With DFT (r2SCAN), we obtain for Ag2TeI4(100) (No. 87) (film thickness 12.0 Å) an average nearest-neighbor distance ⟨dNN⟩ of 2.828 Å, a vertical distance between the film's topmost and bottommost nuclei of 11.46 Å and a minimum nearest-neighbour distance of 2.745 Å. With sX-LDA, we obtain for a Ge_Cd center in cubic cadmium(II) selenide (No. 216) (substitution level 1/16) a calculated largest spacing between adjacent energy levels near the Fermi level of 0.958 eV and a calculated HOMO-LUMO gap of 0.958 eV. Measurements on undoped CdSe (zincblende, F-43m) find a band gap of 1.7 eV (300 K).